DFT results

adsorbate-free Ge(001)-(2×1), neutral P atom on Ge's site, surface cell area 1.28 nm² by r²SCAN+rVV10 → average P–host bond length for P in the sixth atomic layer 2.42 Å, mean length of the P atom's bonds to the host (in the ninth atomic layer) 2.42 Å
clean Si(001)-2×1, with its top layer of Sb, reaction P (adatom) + Sb (top layer) → P (top layer) + Sb (adatom) (incorporation of an adatom), 2.36 nm² cell by r²SCAN+rVV10 → mean adatom–host bond distance for phosphorus 2.52 Å
unpassivated clean GaN(10-10) surface, neutral P atom on N's site, surface cell area 1.32 nm² by r²SCAN+rVV10 → average distance from the phosphorus atom in the uppermost atomic layer to the host atoms bonded to it 2.29 Å, mean P–host bond length d_avg at a site in the second atomic layer 2.24 Å, avg. P-host bond length (P in atomic layer 3) 2.23 Å, mean length of the P atom's bonds to the host (in the fourth atomic layer) 2.21 Å, average P–host bond length for P in the sixth atomic layer 2.20 Å